4H-silicon carbide, sulfur substituting for carbon adjacent to nitrogen substituting for carbon (S(C)–N(C)), 4H polytype, charge +1, on the C site with 4 Si at 1.88 to 1.90 Å and the C site with 4 Si at 1.89 Å, atom: S with 4 Si at 2.16 to 2.48 Å, part of the defect by r2SCAN → ground-state Bader charge of S -1.53 e
reaction Hf(NH3)Cp2* → Hf(NH2)Cp2* + H* on Hf/N-terminated HfN(100) by RPBE//rev-vdW-DF2 (remark: the barrier may be far too high, as the path may not begin at the reactant's lowest pose; DFT didn't follow the whole path) → transition-state energy relative to the adsorbed reactant 1.18 eV
amorphous In-Ga-Zn oxide (In:Ga:Zn = 2:1:3), O atom (bonded to 3 In and 1 Zn; 3.84 Å from the defect) at interstitial H (charge -1; as H on metal; nearest metals Zn at 1.7 Å, Zn at 1.9 Å, Zn at 2.5 Å, Zn at 2.8 Å and Zn at 3.1 Å) by r2SCAN (remark: such values missed their lab check; a learned potential made the glass; usually not the lowest form at this charge; includes a lasting rearrangement of the glass) → ¹⁷O quadrupole coupling C_Q (eQV_zz/h) -2.71 MHz, asymmetry parameter η of the electric field gradient tensor 0.38
a-In-Ga-O (cation ratio In:Ga = 3:1), In atom (neighbours O at 2.05, 2.11, 2.11, 2.12 and 2.47 Å; nearest metal Ga at 3.35 Å; 2.91 Å from the defect) at interstitial H (charge +1; as a hydroxyl; nearest metals Ga at 2.4 Å, In at 2.6 Å, In at 2.7 Å, In at 2.9 Å and In at 3.1 Å) by r2SCAN (remark: such values missed their lab check, which had only other elements; a learned potential made the glass) → indium-115 quadrupolar coupling C_Q 229 MHz, asymmetry parameter η of the electric field gradient tensor 0.68
second saddle point on the aqueous HCl pathway breaking the Mo-N bond of MoO2(OH)-NHMoO2OH, a cluster model of a surface-oxidised nitride of Mo, 3 further explicit waters, etchant at 1 mol/L, its parts already together, a path on which the metal first binds the new group; at this point: Mo-N breaks and H transfer by ωB97M-V/SMD//B3LYP-D4 → Mo(central)–N(leaving) Wiberg index 0.31, IAO net charge q(Mo) of the central atom 1.77 e, IAO partial charge of the leaving nitrogen atom -0.91 e
surface step RuO3(OH)* + H* → RuO3* + H2O* on the Al/Ru-terminated (110) face of RuAl by optB88-vdW//rev-vdW-DF2 (remark: the same calculation in rev-vdW-DF2 missed its lab check; the saddle is only one stage's, and another may be higher; DFT didn't follow the whole path) → activation energy relative to the separately adsorbed reactants 1.43 eV
a Si vacancy near the interface of Si2N2O on Si(001), 0.9 Å into the Si from interface 1, at a site bonded to 2 N + 2 Si, Fermi level at the VBM of Si, against Si by HISS (remark: one site in one model; not converged with the cell's size; not checked against measurements) → ΔEf, charge state -3 9.30 eV
F/Si(110) at a coverage of one F on every top-layer Si atom, etch step (*Si)(*SiF)2SiF + HCl(g) → (*Si)(*SiF)SiClF + *SiHF (HCl breaking the Si-Si chain bond), A_cell = 1.25 nm² by r²SCAN+rVV10 → bond length d_Si–Cl in the product for the bond formed in the reaction 2.06 Å, bond length d_Si–H in the product for the bond formed in the reaction 1.51 Å
ZnTe in F-43m, Sn on Te's site, charge -2, no free-carrier scattering by HSE06 (partly with r²SCAN force constants) + T-matrix and Boltzmann transport (remark: the same calculation in r2SCAN missed its lab check on dopants that give free carriers; the defect's scattering is probably a little low; the change in the bonds probably reaches beyond the atoms calculated) → lattice thermal conductivity at room temperature for a defect concentration of 1 × 10¹⁷ cm⁻³ 17.9 W/m-K, κL at room temperature with 1 × 10¹⁸ defects/cm³ 17.9 W/m-K, 300 K lattice thermal conductivity at a defect density of 1E19 cm-3 17.2 W/m-K, κL at room temperature with 1 × 10²⁰ defects/cm³ 13.2 W/m-K, lattice thermal conductivity κL (300 K, 1e21 defects/cm³) 5.99 W/m-K
AlN(10-10), with one NH2 on each top Al and one H on each top N, reaction N-H* + Ti(NMe2)4 → N-Ti(NMe2)3* + HNMe2 (first ligand exchange), 0.93 nm² cell by r²SCAN+rVV10 → ΔZPE of adsorption prior to reaction 0.01 eV
ferroelectric Pca2_1 Hf0.5Zr0.5O2(001) film sandwiched between Mo(110) electrodes under short-circuit conditions, 8 cation planes thick, ordered alloy, bcc Mo strained to fit the film, abrupt single-domain model, polarization counted from cubic fluorite, with Sr in place of all the outermost cations and 1 O removed for each outermost cation at its top interface by RPBE on r²SCAN+rVV10 geometries (remark: not checked against measurements) → ΦBn(P↑) − ΦBn(P↓), averaged over both interfaces 0.38 eV, ΔE (Pup state minus P_down state) -0.26 J m-2
reaction chd* → cyclo[CH2CHCHCHCHCH]* + H* on Mo(110) precovered with 2.3 (Cp) per nm², 1.75 nm² cell, chd: 1,3-cyclohexadiene by rev-vdW-DF2 (remark: this method missed its lab check on clean surfaces' barriers; any barrier to entering the layer is left out) → transition-state energy relative to the gas-phase reactant -2.00 eV
interstitial H near the interface of SiO2 on Si0.75Ge0.25(110) strained to Si, 0.2 Å into the Si0.75Ge0.25 from interface 1, bonded to 1 Si at charge +1, bonded to 1 Si at charge -1 by HSE06 (remark: one site in one model; one charge is only metastable; its rebonding leaves an atom further out short of a bond; this method missed its lab check) → trap energy ET − EV for the +1/0 transition, with respect to the Si0.75Ge0.25 valence band 1.03 eV, conduction band minimum of Si0.75Ge0.25 minus the (+1/0) charge transition level -0.13 eV, ε(+1/0) − E_VBM, a-SiO2 4.84 eV, CTL (+1/0) depth below the a-SiO2 CBM 2.63 eV
a 3-atom Mn cluster on bare wurtzite ZnO(10-10), lowest form found, unreacted with the surface by r²SCAN+rVV10 (remark: this method missed its lab check; rests on an intact structure that is metastable against reacting with the surface) → average binding energy per atom of the supported cluster, free-atom reference (positive = bound) 2.53 eV
reaction 134/5 CuAl(s) + [Cu(iPr-amd)]2(g) → 16/5 Cu9Al4(s) + 5/2 Al4C3(s) + 4 AlN(s) + 17/2 CH4(g), iPr-amd: N,N'-diisopropylacetamidinate by r²SCAN+rVV10//rev-vdW-DF2 (remark: this method missed its lab check, putting depositions too far uphill) → reaction energy (electronic) -18.46 eV, reaction free energy at 200 °C with each gas at 1 bar -23.69 eV, reaction free energy at 300 °C with each gas at 1 bar -24.56 eV, reaction free energy at 400 °C with each gas at 1 bar -25.44 eV
Si0.5Ge0.5 grown pseudomorphically on Si(001), Ge atom (bonded to 2 Si at 2.38 to 2.39 Å and 2 Ge at 2.42 to 2.44 Å; 3.8 Å from the defect's centre; 2.1 Å into the Si0.5Ge0.5 from the interface) at a Ge vacancy (charge 0; 4.9 Å into the Si0.5Ge0.5 from the interface) in a stack by r²SCAN ΔSCF on HSE06 geometries (remark: atoms' shifts narrowly missed their lab check; one small model of the interface) → Ge 2p BE shift (reference: mean line position inside defect-free Si0.5Ge0.5) -0.10 eV
As vacancy close to the GaAs(110)/HfO2 interface, distance into GaAs from interface 1 of 0.9 Å, interface 1 being the upper (110) face of GaAs against HfO2, neighbours 3 Ga + 1 Hf by HSE06 (remark: one site in one model; a metastable level; includes a wider rearrangement of the stack; not converged with the cell's size; this method missed its lab check) → trap energy ET − EV for the +1/0 transition, with respect to the GaAs valence band 0.83 eV, conduction band minimum of GaAs minus the (+1/0) charge transition level 0.42 eV, ε(+1/0) − E_VBM, a-HfO2 4.31 eV, CTL (+1/0) depth below the a-HfO2 CBM 1.25 eV, trap energy ET − EV for the 0/-1 transition, with respect to the GaAs valence band 0.51 eV, conduction band minimum of GaAs minus the (0/-1) charge transition level 0.74 eV
CH2C(O)CHC(CH2)O* + O* → CH2C(O)CHC(CH)O* + OH* on Ir(100) by rev-vdW-DF2 (remark: not checked against measurements) → energy of reaction with all species adsorbed separately -0.10 eV
an O vacancy near the interface of SiO2 on the polar faces of 4H-SiC, 0.4 Å into the amorphous SiO2 from interface 2, the C face, (000-1), of 4H-SiC against SiO2, total charge 0, reaction: Si-C + H2O → Si-OH + H-C by r2SCAN (remark: one path at one site in one model; the top is that of the reactants' approach, before the bond breaks; not checked against measurements) → ETS − EIS 0.22 eV, activation energy for the reverse reaction, Ea,r 3.13 eV
GaAs (F-43m) with Al on 3.12% of the Ga sites (6.9×10²⁰ cm⁻³), periodic array of neutral dopants, at the undoped r2SCAN lattice, no spin-orbit coupling by TASK on r²SCAN geometries (remark: not checked against measurements) → computed EC − EV of the undoped host 1.550 eV, computed eigenvalue gap between occupied and empty bands of the doped system on the k-mesh used 1.596 eV
gaseous PdCp, name: (cyclopentadienyl)palladium by binary-encounter-Bethe (BEB) theory on G0W0 levels//ωB97X-D3(BJ) (remark: not checked against measurements; a structure keeps a stray imaginary mode) → electron-impact ionisation rate coefficient for Maxwellian electrons at kT = 2 eV 1.6e-15 m³/s, electron-impact ionisation rate coefficient for Maxwellian electrons at kT = 3 eV 8.4e-15 m³/s, electron-impact ionisation rate coefficient for Maxwellian electrons at kT = 5 eV 4e-14 m³/s, electron-impact ionisation rate coefficient for Maxwellian electrons at kT = 10 eV 1.7e-13 m³/s
a-In-Ga-O (cation ratio In:Ga = 2:1), O atom (bonded to 4 In at 2.14 to 2.29 Å), defect-free quenched configuration #6 by HSE06 on r²SCAN geometries (remark: such values missed their lab check; a learned potential made the glass) → ¹⁷O quadrupole coupling C_Q (eQV_zz/h) -3.26 MHz
α-Ga2O3 (R-3c) doped with Ti on 6.25% of the Ga sites (2.6×10²¹ cm⁻³), neutral dopant array, unrelaxed cell (undoped r2SCAN lattice), site symmetry 1, SOC off by HSE06 on r²SCAN geometries (remark: not checked against measurements; another form is close in energy, and other methods may prefer it) → projection of the CBM state onto Ti 0.7 %, difference in conduction band edge energy between spin channels (minority minus majority) 0.011 eV
one adsorbed titanium atom at a step with a triangular microfacet (B type) on the (0001) surface of hafnium by transition-state theory on r²SCAN+rVV10 with PBEsol's prefactor (remark: this method missed its lab check on barriers; functionals disagree on its spin; the slab's magnetism may be an artefact; the prefactor is assumed, and may be tenfold off) → exchange-mediated step-descent rate per path, 25 °C 8900 s⁻¹, exchange-mediated step-descent rate per path, 100 °C 430000 s⁻¹, exchange-mediated step-descent rate per path, 250 °C 3.7e+07 s⁻¹, exchange-mediated step-descent rate per path, 400 °C 4.3e+08 s⁻¹